Simulation summary

* 4H-SiC(000-1) with all other sites capped by H, reaction SiHCl(g) → SiHCl* (addition to dangling bonds; the Si atom bridges the two sites) at two neighbouring top atoms (bare C and bare C), 0.98 nm² cell: r2SCAN+rVV10 shorter of the two new Si-C bond distances in the product 1.93 Å, length of the longer of the two newly formed Si–C bonds in the product 1.93 Å